{"formula": "monoclinic Co1 Ni2 Si3", "sg": "P21/m", "xc": "r2SCAN", "formation enthalpy [eV per atom]": -0.41}
{"formula": "Cr12Sn3Si", "sg": "Fm-3", "xc": "OFR2", "remark": "doubtful: it includes the strain energy of another functional's geometry", "formation enthalpy [eV per atom]": 0.15}
{"formula": "triclinic Ga1 Nb2 O8 Sc1", "sg": "P-1", "xc": "r2SCAN", "formation enthalpy [eV per atom]": -3.00}
{"formula": "Pt2In3", "sg": "P-3m1", "xc": "LDA", "remark": "doubtful: it includes the strain energy of another functional's geometry", "formation enthalpy [eV per atom]": -0.43}
{"formula": "orthorhombic Co4 Ga6 Sc1 Ti1", "sg": "Amm2", "xc": "PBEsol", "formation enthalpy [eV per atom]": -0.40}
{"formula": "monoclinic Cd4 Mg1 S3 Te2", "sg": "Cm", "xc": "HSE06", "formation enthalpy [eV per atom]": -0.76}
{"formula": "Au5Cu4Ge", "sg": "P4/mmm", "xc": "r2SCAN", "formation enthalpy [eV per atom]": 0.01}
{"formula": "YSc2S3", "sg": "P-3m1", "xc": "r2SCAN", "formation enthalpy [eV per atom]": -2.19}
{"formula": "Cr3N", "sg": "P6322", "xc": "PET-OMat-S (machine-learned potential)", "formation enthalpy [eV per atom]": -0.29}
{"formula": "Ba8Ir4Al3Ga", "sg": "R3m", "xc": "r2SCAN", "formation enthalpy [eV per atom]": -0.44}
{"formula": "MgAg3In3", "sg": "R-3", "xc": "r2SCAN", "formation enthalpy [eV per atom]": -0.09}
{"formula": "orthorhombic Al1 Ga2 Mg3", "sg": "Ibam", "xc": "PBEsol", "formation enthalpy [eV per atom]": -0.11}
{"formula": "WTiSiGe3", "sg": "C2", "xc": "PET-MAD-S 1.6 (machine-learned potential)", "formation enthalpy [eV per atom]": -0.19}
{"formula": "YAuSi", "sg": "Pnma", "xc": "PBEsol", "formation enthalpy [eV per atom]": -0.89}
{"formula": "Nb4Ru", "sg": "C2/m", "xc": "HSE06", "remark": "doubtful: it includes the strain energy of another functional's geometry", "formation enthalpy [eV per atom]": -0.19}
{"formula": "monoclinic As3 Bi2 P1 Sn8", "sg": "Pm", "xc": "HSE06", "remark": "doubtful: it includes the strain energy of another functional's geometry", "formation enthalpy [eV per atom]": 0.06}
{"formula": "trigonal Fe5 Si1", "sg": "P-3m1", "xc": "r2SCAN", "remark": "doubtful: it includes the strain energy of another functional's geometry", "formation enthalpy [eV per atom]": -0.13}
{"formula": "trigonal In6 Mg1 Sn2", "sg": "P-3m1", "xc": "optB88-vdW", "remark": "doubtful: it includes the strain energy of another functional's geometry", "formation enthalpy [eV per atom]": 0.03}
{"formula": "monoclinic Hf5 S1 Se8 Te1", "sg": "Cm", "xc": "rVV10", "formation enthalpy [eV per atom]": -1.26}
{"formula": "orthorhombic Hf2 Lu1 N8 Sc5", "sg": "Immm", "xc": "PBEsol", "formation enthalpy [eV per atom]": -2.12}
{"formula": "monoclinic Ag1 Nb3 O8", "sg": "Cm", "xc": "MACE-MPA-0 (machine-learned potential)", "formation enthalpy [eV per atom]": -2.37}
{"formula": "tetragonal Br4 Cs3 In1", "sg": "I4/mmm", "xc": "HSE06", "formation enthalpy [eV per atom]": -1.65}
{"formula": "tetragonal As3 Cs2 K2 Mg4 Sb1", "sg": "I4mm", "xc": "r2SCAN", "formation enthalpy [eV per atom]": -0.80}
{"formula": "hexagonal Rh3 Ru1", "sg": "P63/mmc", "xc": "LDA", "remark": "doubtful: it includes the strain energy of another functional's geometry", "formation enthalpy [eV per atom]": 0.05}